compound & symmetry & functional & result \\
\hline
nickel phosphorus triselenide & C2/m & r²SCAN+rVV10 & gap slope with pressure -44.2 meV/GPa; computed gap slope with log volume 1.23 eV; computed least direct gap slope with log volume 1.58 eV; log moment slope with log volume 0.17; hydrostatic bulk modulus 27.8 GPa \\
Ba$_5$OS$_4$ & I4 & r²SCAN+rVV10 & volume 30 Å³ per atom \\